Cd1 Hg2 S5 Se1 Zn3 (space group Cm) / Stillinger-Weber (force field) / volume: 22.7 Å³ per atom
Ag1 Al5 (space group P$\bar{3}$m1) / LDA / density of states within about 0.2 eV of the Fermi level: 0.398 states/eV per atom
Pb1 Rb2 Se4 Sn1 Sr1 (space group Cm) / LDA (remark: doubtful: it includes the strain energy of another functional's geometry) / energy of mixing from Rb2SrSn2Se4 and Rb2SrPb2Se4 in the C2/m structure: 0.457 meV/atom
Au1 Bi1 Ca1 Sr1 (space group F$\bar{4}$3m) / PET-OMAD-S (machine-learned potential) (remark: without LO-TO splitting) / top optical phonon: 150 cm⁻¹